| crystal | symmetry | system | theory | remark | magnetic moment [μB/atom] |
|---|---|---|---|---|---|
| Hf₅Mn₄Ga | P4/mmm | - | HSE06 hybrid DFT | - | 0.69 |
| (110)-oriented Mg₄MnPd₅ surface | P4/mmm | thickness t = 6.4 Å | r2SCAN+rVV10 | not the ground state | 0.44 |
| plutonium triiodide (PuI₃) | Cmcm | two-dimensional crystal, 1L nanosheet | LDA+U+SOC | doubtful: differences from other cells or methods may come from unequal k-meshes, smearings or other settings | 1.16 |
| vanadium dioxide (VO₂) | I4/m | (101) facet, thickness t = 8.1 Å | DFT-LDA | - | 0.32 |